compound  symmetry  system  theory  remark  P off-centering distance d_off [Å]
m-HfO2  -  P_{Hf}, relaxed off-site P configuration, -1 charge state  r²SCAN  -  0.59
c-BN  -  P_{N}, charge state q = 0  r²SCAN  -  0.00
ZnInGaO4  R3m  P on Ga's site, ordered model, charge +2  r²SCAN  -  0.06
cubic BAs  F-43m  P_{B}, q = +1, spin S = 1/2  r²SCAN  rough, as its electronic state depends on the k-points  0.05
B3 AlAs  -  P_{Al}, charge state q = 0  r²SCAN  -  0.00